a collision-limit estimate on ωB97M-V//PBE0-D3(BJ) run on gas-phase reaction [Ga(SMe)3]2 → 2 Ga(SMe)3 (remark: not checked against measurements) finished: log10 of an upper bound on the high-pressure rate constant in s⁻¹ (200 °C) = 6.9, log10 of an upper bound on the high-pressure rate constant in s⁻¹ (300 °C) = 9.0, log10 of an upper bound on the high-pressure rate constant in s⁻¹ (400 °C) = 10.4
PBE0-D3(BJ) run on gas-phase reaction Al(CH3CH2CH2CH2)(CH3)2 → Al(CH3) + CH3CH2CH2CH2CH3 (remark: not checked against measurements) finished: reaction enthalpy at 298 K = 147.1 kJ/mol, reaction entropy at 298 K and 1 bar = 135 J/(mol K)